the Boltzmann equation for a metal (r2SCAN, scaled by Ziman's formula, with PBEsol's spin-orbit correction) run on Ni1 Sb2 Zr6 (P6̄2m) finished: phonon-limited resistivity at 77 K from the Ziman formula (r2SCAN, including any spin-orbit correction) = 9.20 μΩ-cm